Simulation summary

When a sheet of TiSn2S6 (C2/m) (1 layer) is calculated with PBE+D3(BJ), the electron band mass is 0.77 mₑ.
When BiSbS₃ (Cm) is calculated with LDA, the electron band mass is 0.20 mₑ.
When HfZrSe₄ (C2/m) is calculated with r2SCAN+rVV10 (remark: doubtful), the electron band mass is 0.49 mₑ.
When In₂SeS (R3m) is calculated with r2SCAN+D3(BJ), the electron band mass is 0.13 mₑ.
When a sheet of NiO₈ICl (R3) (1 layer) is calculated with rVV10, the electron band mass is 0.53 mₑ.
When a sheet of rhombohedral Bi₂Te₃ (1 layer) is calculated with rev-vdW-DF2, the electron band mass is 0.09 mₑ.
We ran PBE+D3(BJ) on In₄Se₃S (Pm) and found that its electron band mass is 0.09 mₑ.
We ran r²SCAN on rock-salt NaBr and found that its electron band mass is 0.33 mₑ.
We ran optB86b-vdW on a sheet of MoSeS (C2/m) (1 layer) and found that its electron band mass is 0.52 mₑ.
We ran PBE+D3(BJ) on a sheet of HfSSe (P21/m) (3 layers) and found that its electron band mass is 0.38 mₑ.
We ran LDA on GaAl₅As₅P (Pmm2) (remark: doubtful) and found that its electron band mass is 0.37 mₑ.
When Al₂ScGaO₆ (Cm) is calculated with BLYP, the electron band mass is 0.38 mₑ.